Simulation summary

r²SCAN+rVV10//rev-vdW-DF2 run on HCHO* → HCO* + H* on Rh(111) already carrying 3.0 × 10¹⁴ CH2CHCH2/cm², 1.01 nm² cell (remark: not checked against measurements; the slab's lower magnetic state isn't used) finished: reaction energy with each species adsorbed separately = -0.63 eV
RPBE//rev-vdW-DF2 run on RuF5(ads) → RuF4(ads) + F(ads) on RuAl(110) with mixed Al/Ru termination (remark: this method puts whole depositions too far uphill) finished: reaction energy with each species adsorbed separately = -0.89 eV
r²SCAN on r²SCAN+rVV10 geometries run on InGaZnO4 (amorphous), reaction In-O + HF → In-F + H-O of one molecule with one In-O bond, at one 2.2 Å bond picked for a low transition state, with the attacked In bonded to 5 O, and the leaving O to 2 Zn and 2 In at angles of 103°, 104° and 105° to the bond (remark: the same calculation in r2SCAN+rVV10 missed its lab check on reaction energies; a learned potential made the glass; other bonds change too; the search is unsure in glasses with a metal; the molecule falls apart with no barrier; includes a lasting rearrangement of the glass) finished: overall reaction energy from the free gas molecule and guest-free glass to the product (negative if downhill) = -0.96 eV
rev-vdW-DF2//r²SCAN+rVV10 run on bare wurtzite ZnO(10-10), reaction SiH2Cl2 → SiH2Cl* + Cl* (dissociative adsorption), 1.34 nm² cell (remark: not checked against measurements) finished: reaction energy from the separated reactants to the product, at the best site found = -2.40 eV
r²SCAN+rVV10//rev-vdW-DF2 run on the reaction Cu(C2H5)* → Cu* + C2H5* on Al/Cu-terminated θ-CuAl2(101) (remark: this method puts whole depositions too far uphill) finished: reaction energy with each species adsorbed separately = -0.23 eV
r²SCAN+rVV10//rev-vdW-DF2 run on SiCH3* → CH3* + Si* on the Co/Si-terminated CoSi2(110) surface (remark: not checked against measurements) finished: reaction energy with each species adsorbed separately = 0.77 eV
RPBE//rev-vdW-DF2 run on IrF3* → IrF2* + F* on Ir(100) (remark: this method puts whole depositions too far uphill) finished: reaction energy with each species adsorbed separately = -0.62 eV
optB88-vdW//rev-vdW-DF2 run on step SiCl4* → SiCl3* + Cl* on Si-precovered CsCl-type RuSi(110) (Ru/Si termination, 14.4 Si nm⁻²), 0.97 nm² cell (remark: not checked against measurements; the surface itself rearranges) finished: reaction energy with each species adsorbed separately = -0.88 eV